Computed values

C12H16BN6NaS3 (P-1) by HSE => calculated lowest direct bandgap 4.21 eV, calculated E_gap with SO coupling 4.21 eV
Sr2ScSnO6 (#225) by r²SCAN => D(EF) 0.43 per eV per atom
Rb2NaIrH6 (Fm-3m) by r2SCAN shifted to the HSE06 gap + spin-orbit coupling => n∞ 1.84, high-frequency relative permittivity 3.39, n at 589 nm 1.89, Abbe coefficient 25, photon energy at which the direct absorption coefficient reaches 1 μm⁻¹ 4.47 eV, calculated excess of the optical onset over the energy gap 1.27 eV
Ca2CuZn (#123) by r²SCAN => C_abs/V of a small sphere in water (400–700 nm) 38 μm²/μm³, C_abs/V of a small sphere in water (700–1350 nm) 5.1 μm²/μm³